Formula, Space group, System, Functional, Remark, Axial hyperfine parameter b of ⁹¹Zr (defined by A∥ = a + 2b) [MHz]
monoclinic zirconium dioxide, #14, "vacancy on the oxygen sublattice paired with a vacancy on the zirconium sublattice, charge -1, spin 1/2, on the O site with 3 Zr at a mean 2.09 Å, about C1 symmetry, nucleus: Zr with 7 O at 2.05 to 2.27 Å, 4.63 Å from the atom with the most spin", HSE06, this charge is never the stable one; the isotropic part lacks core polarization, -0.82